Simulation summary

- a-InZnO (In:Zn = 1:5), Zn atom (bonded to 4 O; 3.31 Å from the defect) at an O vacancy (charge +2; the missing O was bonded to 4 Zn; nearest metals Zn at 1.7 Å, Zn at 2.4 Å, Zn at 2.7 Å, Zn at 2.9 Å and In at 3.1 Å): HSE06 on r2SCAN geometries (remark: such values missed their lab check; a learned potential made the glass; includes a lasting rearrangement of the glass) QCC C_Q for Zn-67 -24.3 MHz